## (001) InGa2AlSe6 surface (C2/c), thickness t = 9.8 Å
DFT (PBEsol) results
electron affinity: 4.7 eV

## Mg2Ga2S5 (P-3m1), sheet, thickness of 2 layers
r²SCAN+rVV10 results
electron affinity: 3.9 eV

## (010) CaPb2Te3 surface (Immm), thickness t = 12.8 Å
r²SCAN+rVV10 results
electron affinity: 3.1 eV

## (001) plumbic oxide surface (Pnma), thickness t = 8.5 Å
BEEF-vdW results
remark: doubtful: the cells may differ in a second way, such as a distortion that only some of them made, so their differences needn't come from the stated change
electron affinity: 7.8 eV

## (110) half-Heusler ScNiBi surface, thickness t = 4.4 Å
HSE06 hybrid DFT results
electron affinity: 3.2 eV

## Ni2Se3S, sheet
HISS results
electron affinity: 5.0 eV

## (11-20) KZnP surface (P63/mmc), thickness t = 10.1 Å
r2SCAN meta-GGA results
electron affinity: 2.4 eV

## K3BAs2 (C2/c), (110) surface, 19.0 Å film
HISS results
electron affinity: 1.4 eV

## CsVS3, (100) film, slab thickness of about 10 Å, indexed in the ordered cell, S atoms nearest the surface replaced with Se
r2SCAN meta-GGA results
electron affinity: 4.0 eV

## TiCrCl6, sheet
DFT (PBEsol) results
electron affinity: 5.1 eV

## (001) IrIn2O6 surface (P42/mnm), thickness t = 4.9 Å
HSE06 hybrid DFT results
remark: doubtful
electron affinity: 4.6 eV

## (001) perovskite ScVO3 surface, thickness t = 5.0 Å
r2SCAN meta-GGA results
electron affinity: 3.6 eV